Relaxed structures from a DFT study of Mg on Si's site next to interstitial C in SiC (P63mc)

They can include metastable forms and reference structures, such as a clean host or a free molecule. Learned potentials proposed many of the starting structures, and made any amorphous part.

A periodic cell (C201MgSi199, charge -1, net moment 1 μB), relaxed in r2SCAN:
401
Lattice="15.3893 0 0 -7.6947 13.3275 0 0 0 20.1545" pbc="T T T"
Si 0 0.001 -0.001
Si -1.538 2.668 0
Si 1.538 2.668 0
Si 4.616 2.667 -0.002
Si 10.773 2.667 -0.002
Si -3.077 5.333 0.001
Si 0 5.333 0
Si 3.076 5.333 0.001
Si -4.616 7.996 -0.001
Si -1.539 7.997 0
Si 1.538 7.997 0
Si 4.615 7.996 -0.001
Si 7.694 7.995 -0.002
Si -6.156 10.661 -0.002
Si -3.078 10.661 -0.002
Si 0 10.661 -0.001
Si 3.077 10.661 -0.002
Si 6.155 10.661 -0.002
C 0 0 1.885
C 3.075 0 1.882
C 6.154 0.001 1.884
C 9.235 0.001 1.884
C 12.314 0 1.882
C -1.537 2.667 1.887
C 1.537 2.667 1.887
C 4.614 2.667 1.885
C 7.694 2.668 1.883
C 10.775 2.667 1.885
C -3.076 5.333 1.889
C 0 5.333 1.89
C 3.076 5.333 1.889
C 6.153 5.333 1.884
C 9.236 5.333 1.884
C -4.615 7.998 1.887
C -1.539 7.998 1.889
C 1.538 7.998 1.889
C 4.615 7.998 1.887
C 7.694 7.997 1.885
C -6.156 10.661 1.886
C -3.078 10.661 1.885
C 0 10.662 1.887
C 3.078 10.661 1.885
C 6.156 10.661 1.886
Si 0 1.777 2.518
Si 3.075 1.777 2.515
Si 6.155 1.78 2.513
Si 9.234 1.78 2.513
Si 12.314 1.777 2.515
Si -1.539 4.444 2.521
Si 1.538 4.444 2.521
Si 4.615 4.444 2.519
Si 7.694 4.448 2.511
Si 10.774 4.444 2.519
Si -3.078 7.109 2.521
Si 0 7.11 2.521
Si 3.077 7.109 2.521
Si 6.155 7.11 2.516
Si 9.234 7.11 2.516
Si -4.617 9.774 2.518
Si -1.539 9.775 2.52
Si 1.539 9.775 2.52
Si 4.617 9.774 2.518
Si 7.694 9.773 2.517
Si -6.157 12.438 2.515
Si -3.082 12.439 2.51
Si 0 12.44 2.512
Si 3.082 12.439 2.51
Si 6.157 12.438 2.515
C 0 1.775 4.411
C 3.072 1.774 4.405
C 6.155 1.781 4.403
C 9.234 1.781 4.403
C 12.317 1.774 4.405
C -1.538 4.443 4.415
C 1.538 4.443 4.415
C 4.614 4.443 4.411
C 10.774 4.443 4.411
C 7.694 4.457 4.396
C -3.077 7.11 4.415
C 0 7.111 4.416
C 3.076 7.11 4.415
C 6.154 7.114 4.406
C 9.235 7.114 4.406
C -4.618 9.774 4.411
C -1.539 9.778 4.416
C 1.539 9.778 4.416
C 4.617 9.774 4.411
C 7.694 9.772 4.41
C -6.159 12.436 4.407
C -3.088 12.437 4.399
C 0 12.441 4.404
C 3.088 12.437 4.399
C 6.159 12.436 4.407
Si -1.538 2.664 5.038
Si 1.537 2.664 5.038
Si 4.61 2.662 5.034
Si 7.694 2.689 5.022
Si 10.779 2.662 5.034
Si -3.079 5.331 5.042
Si 0 5.332 5.041
Si 3.078 5.331 5.042
Si 6.154 5.338 5.033
Si 9.234 5.338 5.033
Si -4.618 7.998 5.037
Si -1.54 8 5.041
Si 1.539 8 5.041
Si 4.617 7.998 5.037
Si 7.694 7.996 5.036
Si -3.082 10.665 5.035
Si 0 10.669 5.04
Si 3.082 10.665 5.035
Si 6.157 10.66 5.035
Si 9.231 10.66 5.035
Si -4.625 13.326 5.032
Si -1.55 13.326 5.01
Si 1.55 13.325 5.01
Si 4.624 13.326 5.032
Si 7.694 13.325 5.033
C -1.534 2.665 6.924
C 1.533 2.665 6.924
C 4.599 2.655 6.911
C 7.694 2.715 6.894
C 10.79 2.655 6.911
C -3.076 5.333 6.929
C 0 5.336 6.928
C 3.076 5.333 6.929
C 6.151 5.344 6.907
C 9.238 5.344 6.907
C -4.615 8.002 6.924
C -1.539 8.003 6.929
C 1.538 8.003 6.929
C 4.615 8.002 6.924
C 7.694 7.995 6.924
C -3.084 10.666 6.924
C 0 10.671 6.935
C 3.083 10.666 6.924
C 6.159 10.658 6.923
C 9.23 10.658 6.923
C -4.632 13.322 6.917
C -1.558 13.319 6.888
C 1.557 13.319 6.888
C 4.631 13.322 6.917
C 7.694 13.321 6.919
Si 7.695 0.943 7.415
Si -1.549 11.561 7.55
Si 1.548 11.561 7.55
Si 1.528 0.887 7.555
Si 4.593 0.889 7.558
Si 10.796 0.889 7.558
Si 13.86 0.887 7.555
Si 0 3.557 7.559
Si 3.071 3.553 7.564
Si 6.121 3.569 7.563
Si 9.268 3.569 7.563
Si 12.318 3.553 7.564
Si -1.539 6.225 7.56
Si 1.539 6.225 7.56
Si 4.618 6.224 7.561
Si 7.694 6.21 7.553
Si 10.771 6.224 7.561
Si -3.081 8.89 7.557
Si 0 8.894 7.561
Si 3.081 8.89 7.557
Si 6.158 8.881 7.557
Si 9.231 8.881 7.557
Si 7.694 11.547 7.556
Si -4.627 11.551 7.556
Si 4.627 11.551 7.556
C 7.056 0.922 9.256
C 8.333 0.922 9.255
C 5.95 3.648 9.374
C 9.438 3.648 9.374
C 7.694 6.202 9.449
C 1.49 0.893 9.451
C 4.439 0.891 9.457
C 10.95 0.891 9.457
C 13.898 0.893 9.451
C 0 3.568 9.453
C 3.02 3.564 9.456
C 12.369 3.564 9.456
C -1.532 6.238 9.454
C 1.531 6.238 9.454
C 4.594 6.256 9.455
C 10.794 6.256 9.455
C -3.08 8.891 9.453
C 0 8.914 9.456
C 3.08 8.891 9.453
C 6.16 8.877 9.454
C 9.229 8.877 9.454
C -4.641 11.543 9.456
C -1.576 11.549 9.455
C 1.575 11.549 9.455
C 4.64 11.543 9.456
C 7.694 11.544 9.454
Si -1.516 2.671 10.078
Si 1.515 2.671 10.078
Si 4.568 2.69 10.063
Si 10.821 2.69 10.063
Mg 7.694 2.86 10.119
Si -3.068 5.34 10.072
Si 0 5.342 10.075
Si 3.068 5.34 10.072
Si 6.12 5.327 10.059
Si 9.269 5.327 10.059
Si -4.613 8.004 10.077
Si -1.537 8.011 10.076
Si 1.536 8.011 10.076
Si 4.612 8.004 10.077
Si 7.694 7.974 10.074
Si -3.104 10.648 10.079
Si 3.103 10.648 10.079
Si 6.167 10.647 10.079
Si 9.222 10.647 10.079
Si 0 10.696 10.08
Si -4.714 13.321 10.085
Si -1.834 13.27 10.142
Si 1.833 13.27 10.141
Si 4.713 13.321 10.085
Si 7.694 13.321 10.081
C 6.124 0.001 11.988
C 9.265 0.001 11.988
C -1.532 2.664 11.97
C 1.531 2.664 11.97
C 4.604 2.665 11.968
C 10.784 2.665 11.968
C -3.074 5.334 11.966
C 0 5.336 11.966
C 3.074 5.334 11.966
C 6.154 5.324 11.966
C 9.235 5.324 11.966
C -4.618 7.996 11.969
C -1.539 8.004 11.966
C 1.538 8.004 11.966
C 4.617 7.996 11.969
C 7.694 7.987 11.967
C -3.088 10.661 11.971
C 0 10.673 11.965
C 3.087 10.661 11.971
C 6.16 10.655 11.971
C 9.228 10.655 11.971
C -4.64 13.32 11.979
C 4.64 13.32 11.979
C 7.694 13.321 11.974
C 7.694 2.653 12.163
Si 0 1.774 12.602
Si 3.073 1.779 12.598
Si 6.158 1.796 12.62
Si 9.231 1.796 12.62
Si 12.316 1.779 12.598
Si -1.538 4.443 12.595
Si 1.538 4.443 12.595
Si 4.617 4.439 12.594
Si 7.694 4.422 12.624
Si 10.772 4.439 12.594
Si -3.078 7.108 12.595
Si 0 7.112 12.594
Si 3.078 7.108 12.595
Si 6.156 7.094 12.594
Si 9.233 7.094 12.594
Si -4.623 9.767 12.602
Si -1.542 9.779 12.596
Si 1.541 9.779 12.596
Si 4.623 9.767 12.602
Si 7.694 9.76 12.599
Si -6.166 12.43 12.61
Si -3.104 12.433 12.622
Si 3.103 12.433 12.622
Si 6.165 12.43 12.61
Si 0 12.45 12.581
C 0 1.774 14.499
C 3.071 1.775 14.498
C 6.132 1.768 14.523
C 9.257 1.768 14.523
C 12.318 1.775 14.498
C -1.538 4.443 14.493
C 1.537 4.443 14.493
C 4.615 4.441 14.497
C 10.773 4.441 14.497
C 7.694 4.463 14.524
C -3.077 7.109 14.493
C 0 7.11 14.492
C 3.076 7.109 14.493
C 6.153 7.108 14.494
C 9.235 7.108 14.494
C -4.619 9.771 14.498
C -1.539 9.777 14.492
C 1.539 9.777 14.492
C 4.618 9.771 14.498
C 7.694 9.768 14.496
C -6.161 12.433 14.503
C -3.088 12.434 14.508
C 0 12.449 14.486
C 3.087 12.434 14.508
C 6.16 12.433 14.503
Si 3.071 0 15.122
Si 6.149 0.002 15.123
Si 9.239 0.002 15.123
Si 12.318 0 15.122
Si -1.537 2.665 15.117
Si 1.537 2.665 15.117
Si 4.61 2.663 15.125
Si 7.694 2.665 15.103
Si 10.779 2.663 15.125
Si 0 5.332 15.114
Si 3.079 5.33 15.114
Si 6.155 5.333 15.124
Si 9.234 5.333 15.124
Si 12.31 5.33 15.114
Si -1.539 7.998 15.113
Si 1.539 7.998 15.113
Si 4.618 7.994 15.115
Si 7.694 7.991 15.115
Si 10.771 7.994 15.115
Si -3.081 10.659 15.121
Si 0 10.67 15.111
Si 3.081 10.659 15.121
Si 6.158 10.657 15.12
Si 9.231 10.657 15.12
Si -7.695 13.326 15.122
C 0 0 17.01
C 3.075 0 17.01
C 12.313 0 17.01
C -1.538 2.667 17.007
C 1.537 2.667 17.007
C 4.611 2.668 17.014
C 7.694 2.665 17.005
C 10.778 2.668 17.014
C -3.076 5.332 17.006
C 0 5.333 17.005
C 3.075 5.332 17.006
C 6.151 5.333 17.014
C 9.238 5.333 17.014
C -4.616 7.995 17.006
C -1.539 7.998 17.004
C 1.538 7.998 17.004
C 4.616 7.995 17.006
C 7.694 7.994 17.006
C -3.078 10.66 17.009
C 0 10.664 17.003
C 3.078 10.66 17.009
C 6.156 10.66 17.009
C 9.233 10.66 17.009
C -1.54 13.323 17.012
C 1.539 13.323 17.012
Si 1.538 0.891 17.638
Si 4.616 0.89 17.637
Si 7.694 0.89 17.635
Si 10.773 0.89 17.637
Si 13.851 0.891 17.638
Si 0 3.556 17.636
Si 3.076 3.556 17.639
Si 6.156 3.553 17.635
Si 9.233 3.553 17.635
Si 12.313 3.556 17.639
Si -1.539 6.221 17.635
Si 1.538 6.221 17.635
Si 4.615 6.219 17.638
Si 7.694 6.217 17.637
Si 10.774 6.219 17.638
Si -3.078 8.884 17.636
Si 0 8.886 17.633
Si 3.078 8.884 17.636
Si 6.155 8.882 17.636
Si 9.233 8.882 17.636
Si -4.618 11.55 17.637
Si -1.539 11.55 17.637
Si 1.538 11.55 17.637
Si 4.617 11.55 17.637
Si 7.694 11.549 17.637
C 1.538 0.89 19.531
C 4.616 0.889 19.531
C 7.694 0.889 19.53
C 10.773 0.889 19.531
C 13.851 0.89 19.531
C 0 3.557 19.531
C 3.075 3.556 19.533
C 6.155 3.554 19.531
C 9.234 3.554 19.531
C 12.314 3.556 19.533
C -1.538 6.221 19.531
C 1.538 6.221 19.531
C 4.614 6.22 19.532
C 7.694 6.219 19.532
C 10.775 6.22 19.532
C -3.077 8.884 19.531
C 0 8.886 19.529
C 3.077 8.884 19.531
C 6.155 8.884 19.531
C 9.234 8.884 19.531
C -4.617 11.55 19.531
C -1.539 11.549 19.532
C 1.538 11.549 19.532
C 4.617 11.55 19.531
C 7.694 11.55 19.532
Si 3.077 0.001 20.151
Si 6.155 0.001 20.151
Si 9.233 0.001 20.151
Si 12.312 0.001 20.151
Si 7.694 2.667 20.151
Si 6.154 5.331 20.152
Si 9.235 5.331 20.152

A periodic cell (C201MgSi199, charge -2), relaxed in r2SCAN:
401
Lattice="15.3893 0 0 -7.6947 13.3275 0 0 0 20.1545" pbc="T T T"
Si 0 0.001 0
Si -1.538 2.668 0.001
Si 1.538 2.668 0.001
Si 4.616 2.667 -0.001
Si 10.773 2.667 -0.001
Si -3.077 5.332 0.002
Si 0 5.332 0.002
Si 3.076 5.332 0.002
Si 6.154 5.331 -0.002
Si 9.235 5.331 -0.002
Si -4.616 7.996 0
Si -1.539 7.997 0.001
Si 1.538 7.997 0.001
Si 4.615 7.996 0
Si 7.694 7.995 -0.001
Si -6.156 10.661 -0.001
Si 0 10.66 -0.002
Si 6.155 10.661 -0.001
C 0 0 1.885
C 3.074 0.001 1.879
C 6.153 -0.001 1.879
C 9.235 -0.001 1.879
C 12.315 0.001 1.879
C -1.538 2.667 1.887
C 1.537 2.667 1.887
C 4.614 2.666 1.884
C 7.694 2.668 1.881
C 10.775 2.666 1.884
C -3.077 5.332 1.889
C 0 5.332 1.89
C 3.076 5.332 1.889
C 6.153 5.333 1.883
C 9.236 5.333 1.883
C -4.616 7.997 1.886
C -1.539 7.997 1.889
C 1.538 7.997 1.889
C 4.615 7.997 1.886
C 7.694 7.997 1.885
C -6.156 10.661 1.885
C -3.079 10.659 1.882
C 0 10.659 1.883
C 3.078 10.659 1.882
C 6.156 10.661 1.885
Si 0 1.777 2.521
Si 3.076 1.776 2.518
Si 6.155 1.778 2.516
Si 9.234 1.778 2.516
Si 12.312 1.776 2.518
Si -1.539 4.443 2.523
Si 1.539 4.443 2.523
Si 4.617 4.442 2.522
Si 7.694 4.447 2.513
Si 10.772 4.442 2.522
Si -3.078 7.108 2.523
Si 0 7.109 2.523
Si 3.077 7.108 2.523
Si 6.155 7.109 2.518
Si 9.234 7.109 2.518
Si -4.617 9.773 2.519
Si -1.539 9.775 2.52
Si 1.539 9.775 2.521
Si 4.616 9.773 2.519
Si 7.694 9.773 2.519
Si -6.156 12.439 2.517
Si -3.084 12.438 2.508
Si 0 12.438 2.509
Si 3.083 12.438 2.508
Si 6.156 12.439 2.517
C 0 1.776 4.412
C 3.073 1.774 4.406
C 6.155 1.776 4.4
C 9.233 1.776 4.4
C 12.316 1.774 4.406
C -1.539 4.442 4.416
C 1.538 4.442 4.416
C 4.616 4.441 4.412
C 10.773 4.441 4.412
C 7.694 4.457 4.393
C -3.078 7.108 4.416
C 0 7.11 4.416
C 3.077 7.108 4.416
C 6.154 7.113 4.407
C 9.235 7.113 4.407
C -4.618 9.773 4.41
C -1.54 9.775 4.414
C 1.539 9.775 4.414
C 4.617 9.773 4.41
C 7.694 9.773 4.41
C -6.159 12.437 4.407
C -3.092 12.434 4.388
C 0 12.434 4.39
C 3.091 12.434 4.388
C 6.158 12.437 4.407
Si 1.539 2.662 5.04
Si 4.616 2.657 5.039
Si 7.694 2.686 5.027
Si 10.772 2.657 5.039
Si 13.849 2.662 5.04
Si 0 5.331 5.042
Si 3.081 5.329 5.044
Si 6.156 5.335 5.038
Si 9.232 5.335 5.038
Si 12.308 5.329 5.044
Si -4.619 7.998 5.039
Si -1.54 8 5.042
Si 1.54 8 5.042
Si 4.618 7.998 5.039
Si 7.694 7.996 5.038
Si -3.082 10.667 5.037
Si 0 10.67 5.041
Si 3.081 10.667 5.037
Si 6.156 10.662 5.037
Si 9.232 10.662 5.037
Si -4.619 13.325 5.036
Si -1.548 13.315 5.01
Si 1.548 13.315 5.01
Si 4.619 13.325 5.036
Si 7.694 13.324 5.036
C -1.536 2.664 6.925
C 1.535 2.664 6.925
C 4.606 2.653 6.913
C 7.694 2.731 6.882
C 10.783 2.653 6.913
C -3.078 5.331 6.93
C 0 5.334 6.929
C 3.077 5.331 6.93
C 6.15 5.346 6.911
C 9.238 5.346 6.911
C -4.615 8.002 6.924
C -1.539 8.001 6.929
C 1.539 8.001 6.929
C 4.615 8.002 6.924
C 7.694 7.997 6.924
C -3.084 10.664 6.924
C 0 10.664 6.932
C 3.083 10.664 6.924
C 6.158 10.66 6.923
C 9.231 10.66 6.923
C -4.622 13.325 6.92
C -1.55 13.303 6.86
C 1.549 13.303 6.86
C 4.622 13.325 6.92
C 7.694 13.323 6.92
Si 7.694 0.971 7.473
Si -1.543 11.571 7.542
Si 1.543 11.571 7.542
Si 1.536 0.885 7.556
Si 4.63 0.883 7.565
Si 10.759 0.883 7.565
Si 13.853 0.885 7.556
Si 3.078 3.548 7.565
Si 12.31 3.548 7.565
Si 0 3.554 7.559
Si 6.132 3.558 7.569
Si 9.257 3.558 7.569
Si -1.541 6.223 7.56
Si 1.541 6.223 7.56
Si 4.621 6.224 7.562
Si 7.694 6.21 7.554
Si 10.768 6.224 7.562
Si -3.081 8.893 7.556
Si 0 8.896 7.56
Si 3.081 8.893 7.556
Si 6.157 8.883 7.556
Si 9.232 8.883 7.556
Si 7.694 11.549 7.555
Si -4.622 11.554 7.555
Si 4.622 11.554 7.555
C 7.029 0.97 9.201
C 8.36 0.97 9.202
C 5.949 3.666 9.379
C 9.44 3.666 9.379
C 1.493 0.892 9.453
C 4.445 0.89 9.463
C 10.944 0.89 9.463
C 13.896 0.892 9.453
C 0 3.567 9.454
C 3.023 3.564 9.457
C 12.366 3.564 9.457
C -1.532 6.239 9.454
C 1.531 6.239 9.454
C 7.694 6.211 9.45
C 4.592 6.264 9.456
C 10.797 6.264 9.456
C -3.078 8.897 9.453
C 0 8.915 9.455
C 3.078 8.897 9.453
C 6.159 8.881 9.454
C 9.23 8.881 9.454
C -4.639 11.545 9.455
C 4.638 11.545 9.455
C 7.694 11.546 9.454
C -1.571 11.557 9.452
C 1.57 11.557 9.452
Si -1.519 2.671 10.075
Si 1.518 2.671 10.075
Si 4.578 2.688 10.058
Si 10.811 2.688 10.058
Mg 7.694 2.844 10.102
Si -3.071 5.341 10.07
Si 0 5.342 10.073
Si 3.07 5.341 10.07
Si 6.119 5.335 10.06
Si 9.27 5.335 10.06
Si -4.61 8.01 10.076
Si -1.537 8.014 10.073
Si 1.536 8.014 10.073
Si 4.609 8.01 10.076
Si 7.694 7.979 10.072
Si -3.094 10.66 10.074
Si 0 10.704 10.072
Si 3.093 10.66 10.074
Si 6.164 10.651 10.076
Si 9.225 10.651 10.076
Si -4.704 13.324 10.084
Si -1.789 13.299 10.14
Si 1.789 13.299 10.14
Si 4.703 13.324 10.084
Si 7.694 13.323 10.079
C 6.125 -0.001 12.002
C 9.263 -0.001 12.002
C -1.532 2.665 11.97
C 1.532 2.665 11.97
C 4.606 2.666 11.969
C 10.783 2.666 11.969
C -3.075 5.335 11.966
C 0 5.337 11.966
C 3.074 5.335 11.966
C 6.154 5.329 11.969
C 9.235 5.329 11.969
C -4.617 8 11.969
C -1.539 8.005 11.966
C 1.538 8.005 11.966
C 4.617 8 11.969
C 7.694 7.991 11.967
C -3.086 10.664 11.971
C 0 10.675 11.964
C 3.086 10.664 11.971
C 6.16 10.657 11.971
C 9.229 10.657 11.971
C -4.639 13.321 11.982
C 4.639 13.321 11.982
C 7.694 13.323 11.974
C 7.694 2.656 12.161
Si 0 1.775 12.6
Si 3.076 1.779 12.596
Si 6.161 1.794 12.618
Si 9.228 1.794 12.618
Si 12.313 1.779 12.596
Si -1.539 4.444 12.592
Si 1.539 4.444 12.592
Si 4.618 4.439 12.591
Si 7.694 4.423 12.619
Si 10.77 4.439 12.591
Si -3.078 7.11 12.592
Si 0 7.114 12.592
Si 3.078 7.11 12.592
Si 6.155 7.097 12.593
Si 9.233 7.097 12.593
Si -4.621 9.771 12.599
Si -1.541 9.783 12.592
Si 1.54 9.783 12.592
Si 4.62 9.771 12.599
Si 7.694 9.764 12.597
Si -6.164 12.433 12.608
Si -3.099 12.436 12.621
Si 3.098 12.436 12.621
Si 6.164 12.433 12.608
Si 0 12.453 12.586
C 0 1.775 14.498
C 3.071 1.776 14.498
C 6.133 1.769 14.525
C 9.256 1.769 14.525
C 12.318 1.776 14.498
C -1.538 4.443 14.493
C 1.538 4.443 14.493
C 4.616 4.442 14.497
C 10.773 4.442 14.497
C 7.694 4.465 14.523
C -3.077 7.11 14.492
C 0 7.111 14.491
C 3.076 7.11 14.492
C 6.154 7.11 14.495
C 9.235 7.11 14.495
C -4.619 9.773 14.497
C -1.54 9.778 14.492
C 1.539 9.778 14.492
C 4.618 9.773 14.497
C 7.694 9.77 14.496
C -6.161 12.434 14.504
C -3.09 12.434 14.511
C 0 12.448 14.492
C 3.09 12.434 14.511
C 6.161 12.434 14.504
Si 0 -0.001 15.121
Si 3.071 0.001 15.122
Si 6.149 0.002 15.122
Si 9.24 0.002 15.122
Si 12.318 0.001 15.122
Si -1.538 2.666 15.115
Si 1.538 2.666 15.115
Si 4.611 2.664 15.124
Si 7.694 2.666 15.101
Si 10.778 2.664 15.124
Si 0 5.332 15.112
Si 3.079 5.331 15.113
Si 6.156 5.334 15.122
Si 9.233 5.334 15.122
Si 12.31 5.331 15.113
Si -1.539 7.999 15.112
Si 1.539 7.999 15.112
Si 4.618 7.995 15.114
Si 7.694 7.993 15.114
Si 10.771 7.995 15.114
Si -3.082 10.66 15.12
Si 0 10.671 15.111
Si 3.081 10.66 15.12
Si 6.157 10.659 15.119
Si 9.231 10.659 15.119
C 0 0.001 17.01
C 3.075 0.001 17.011
C 12.314 0.001 17.011
C -1.538 2.668 17.007
C 1.537 2.668 17.007
C 4.611 2.669 17.014
C 7.694 2.666 17.005
C 10.778 2.669 17.014
C -3.076 5.333 17.006
C 0 5.333 17.004
C 3.075 5.333 17.006
C 6.151 5.333 17.013
C 9.238 5.333 17.013
C -4.616 7.996 17.006
C -1.539 7.998 17.003
C 1.538 7.998 17.003
C 4.616 7.996 17.006
C 7.694 7.995 17.006
C -3.078 10.66 17.009
C 0 10.663 17.003
C 3.078 10.66 17.009
C 6.156 10.66 17.008
C 9.233 10.66 17.008
C -1.54 13.324 17.013
C 1.54 13.324 17.013
Si 1.538 0.891 17.637
Si 4.616 0.89 17.637
Si 7.694 0.89 17.634
Si 10.773 0.89 17.637
Si 13.851 0.891 17.637
Si 0 3.556 17.635
Si 3.076 3.556 17.638
Si 6.156 3.553 17.635
Si 9.233 3.553 17.635
Si 12.313 3.556 17.638
Si -1.539 6.221 17.634
Si 1.538 6.221 17.634
Si 4.615 6.219 17.637
Si 7.694 6.218 17.636
Si 10.774 6.219 17.637
Si -3.078 8.884 17.635
Si 0 8.886 17.632
Si 3.078 8.884 17.635
Si 6.155 8.883 17.636
Si 9.233 8.883 17.636
Si -1.539 11.55 17.637
Si 1.538 11.55 17.637
Si -4.618 11.55 17.636
Si 4.617 11.55 17.636
Si 7.694 11.55 17.637
C 1.537 0.891 19.53
C 4.615 0.889 19.53
C 7.694 0.889 19.528
C 10.774 0.889 19.53
C 13.852 0.891 19.53
C 0 3.557 19.531
C 3.075 3.556 19.533
C 6.155 3.555 19.53
C 9.234 3.555 19.53
C 12.314 3.556 19.533
C -1.538 6.221 19.531
C 1.538 6.221 19.531
C 4.614 6.22 19.532
C 7.694 6.22 19.531
C 10.775 6.22 19.532
C -3.077 8.883 19.53
C 0 8.884 19.528
C 3.077 8.883 19.529
C 6.155 8.884 19.531
C 9.234 8.884 19.531
C -1.539 11.548 19.53
C 1.539 11.548 19.53
C -4.617 11.55 19.53
C 4.617 11.55 19.53
C 7.694 11.551 19.531
Si 3.076 0.001 20.151
Si 6.155 0.001 20.15
Si 9.234 0.001 20.15
Si 12.313 0.001 20.151
Si 7.694 2.666 20.152
Si -3.077 10.66 20.152
Si 3.077 10.66 20.152
